crystal	symmetry	system	theory	remark	E_f [eV]
Au14AgAl	P4/mmm	neutral Au vacancy (site 1 of 5), vs. pure elements, 32 atoms/cell	r2SCAN	-	0.53
Cs2SrSn2Se4	C2/m	neutral Se vacancy (7-fold site), vs. pure elements, 27 atoms/cell	r2SCAN+D3(BJ)-ATM	-	2.90
Si15C	Cmm2	neutral Si vacancy (site 5 of 7), silicon-rich, 32 atoms/cell	r2SCAN	doubtful: a label or description may not fit the structure that was computed	3.28
ordered Ge0.0625Si0.9375	Amm2	neutral Si vacancy (site 3 of 11), silicon-rich, 32 atoms/cell	PBEsol	-	3.33
NbW3S6Se2	Imm2	neutral S vacancy (next to 1 Nb and 2 W), vs. pure elements, 24 atoms/cell	r2SCAN	doubtful: it includes the strain energy of another functional's geometry	3.21
YZnGa5	P4/mmm	neutral Zn vacancy, vs. pure elements, 28 atoms/cell	r2SCAN	-	-0.08
Au2Ga2Sb	P63/mmc	neutral Sb vacancy, vs. pure elements, 30 atoms/cell	HSE06	doubtful: it includes the strain energy of another functional's geometry	0.60
Na2MoF6	P-31m	neutral Na interstitial, 27-atom cell, from the pure elements	PBEsol	-	-1.72